First-principles data

PBEsol predicts that a N-on-O substitution (site 2 of 3) in barium tungstate (P2_1/m) (1 in 16) has a substitutional energy of 4.65 eV.
LDA gives a neutral Ta-site vacancy in O12 Sr3 Ta4 (Im-3) (38-atom cell, from the pure elements) (remark: doubtful: it includes the strain energy of another functional's geometry) a formation enthalpy of 7.48 eV.